[B2GP-PLYP-D3(BJ)//ωB97X-D3(BJ)] gaseous MgCp(SiMe3), name: (cyclopentadienyl)(trimethylsilyl)magnesium (remark: not checked against measurements; the ion is at best metastable): EA_adiab = -0.02 eV, vertical detachment energy of the anion = 0.49 eV